crystal & space group & functional & formation energy [eV atom⁻¹] \\
\hline
VRh2Cu & Fm-3m & r²SCAN & -0.3 \\
AgKTeBr6 & P312, no. 149 & r2SCAN+rVV10 & -0.7 \\
Pb3La5As & P63/mcm, no. 193 & r²SCAN & -1.1 \\
LiKTeI6 & P312, no. 149 & r2SCAN+rVV10 & -0.7 \\
ordered Ba0.5Sr0.5Sn & Cmcm, no. 63 & r²SCAN & -0.8 \\
Mg14MnCrO16 & Pmmm & r2SCAN+U & -2.9 \\
TaTiCrO6 & P-31c, no. 163 & r2SCAN+U & -2.9 \\
VHf2B2 & P4/mbm, no. 127 & r²SCAN & -0.7 \\
Pt2Co & I4/mmm, no. 139 & r²SCAN & -0.2 \\
BiCs3Se3 & P213, no. 198 & r2SCAN+rVV10 & -1.2 \\
Sr2GeSi & P21/m & r²SCAN & -0.6 \\
MgAu2Sn & Cmcm & r²SCAN & -0.3 \\
SnRuY & Pnma, no. 62 & r²SCAN & -0.6 \\
Pb2Cd3Se4O12I2 & P2/c, no. 13 & r²SCAN & -1.1 \\
NiMg2CaSr & P4/mmm, no. 123 & r²SCAN & 0.0 \\
TlBiSnCl6 & P42nm & r2SCAN+rVV10 & -1.2 \\
Ba2PdIrO6 & I4/m & r²SCAN & -1.7 \\
PuLaK2Se4 & P2/m, no. 10 & r2SCAN+rVV10 & -2.0 \\
Sm2K3SbTe6 & C2/m, no. 12 & r2SCAN+rVV10 & -1.3 \\
AlPd8Fe2 & C2/m, no. 12 & r²SCAN & -0.3 \\
NbSb2 & I4/mcm, no. 140 & r²SCAN & -0.2 \\
Ni26Ce9P12 & P-6m2, no. 187 & r²SCAN & -0.8 \\
Mn8La21Si7C12 & Fm-3m, no. 225 & r²SCAN & -0.4 \\
In2Eu3O7 & Cmc21, no. 36 & r²SCAN & -2.6 \\